Calculated properties

formula; symmetry; system; functional; remark; substitution energy [eV]
Al4Zr2C5; R-3m; Fe substituting for Al (site 2 of 2), 1 in 12; PET-OMat-S (machine-learned potential); -; 1.5
Ni3Si; Pm-3m; Pd substituting for Ni, 1 in 24; r2SCAN+rVV10; doubtful: it includes the strain energy of another functional's geometry; 0.5
D022 TiAl3; I4/mmm; W substituting for Ti, 1 in 9; optB88-vdW; doubtful: it includes the strain energy of another functional's geometry; 0.8
Ba2MgAl7 intermetallic; #115; point defect Ag_Mg, 1 of 4 replaced; r2SCAN+SOC; -; -0.1
zinc molybdenum oxide Zn3Mo2O9; #11; point defect P_O (site 5 of 7), 1 of 36 replaced; DFT-PBEsol; -; 5.2
chalcopyrite AlCuS2; #122; point defect Te_Al, 1 of 8 replaced; DFT-r2SCAN; -; 5.1
mohite (Cu2S3Sn); -; point defect Bi_S (site 3 of 3), 1 of 18 replaced; r2SCAN+D3(BJ)-ATM; -; 2.4
α-PbO2-type GeO2; -; point defect Cu_Ge, 1 of 8 replaced; r2SCAN+D3(BJ)-ATM; -; 5.5
chalcopyrite MgP2Si; -; point defect Be_Mg, 1 of 10 replaced; DFT-r2SCAN; -; 1.0
orthorhombic Cu2GeSe3; #44; point defect P_Se (next to 3 Cu and 1 Ge), 1 of 15 replaced; vdW-DF2; doubtful: it includes the strain energy of another functional's geometry; 0.5
titanium indium sulfide Ti3InS6; #148; point defect Sc_In, 1 of 4 replaced; DFT-HSE06; -; -1.9
TiTaRuCo intermetallic; #47; point defect Pd_Co, 1 of 8 replaced; SevenNet-0 (machine-learned potential); -; -0.4
Sr2Pt5Ag5; Pmmm; Cu substituting for Ag (12-fold site), 1 in 10; DFT-PBEsol; -; 0.0
manganese cobalt aluminum germanide Mn2Co4AlGe; #166; point defect Cd_Mn, 1 of 8 replaced; BEEF-vdW; doubtful: it includes the strain energy of another functional's geometry; 2.4
Ta2PdS6; C2/m; Si substituting for S (site 3 of 3), 1 in 18; PET-OMat-S (machine-learned potential); doubtful: it includes the strain energy of another functional's geometry; 2.3
Ti2Pt3Ni3 intermetallic; #47; point defect Mn_Ti, 1 of 8 replaced; DFT-r2SCAN; -; 1.0
PtMn; P4/mmm; Ta substituting for Mn, 1 in 16; TM; doubtful: it includes the strain energy of another functional's geometry; -0.3
Heusler AlFe2Mn; #225; point defect Ni_Mn, 1 of 8 replaced; DFT-r2SCAN; "not the ground state; doubtful"; -0.3
CuC2N3; Cmcm; Ge substituting for C, 1 in 12; r2SCAN+D3(BJ); -; 1.8
PSZr; #12; point defect Br_S, 1 of 10 replaced; DFT (LDA); doubtful: it includes the strain energy of another functional's geometry; 0.1
scheelite-type CaMoO4; I41/a; Si substituting for O, 1 in 16; DFT-PBEsol; doubtful: the cell isn't fully relaxed; 6.8
AlBaFO4Sr2; #140; point defect Cd_Sr, 1 of 8 replaced; DFT-r2SCAN; -; 4.4
H2LiNaS2; #5; point defect I_S, 1 of 8 replaced; PBEsol+D3(BJ); doubtful: it includes the strain energy of another functional's geometry; 1.7
PdCuAl2 intermetallic; #123; point defect Co_Cu, 1 of 8 replaced; r2SCAN+rVV10; doubtful; -0.3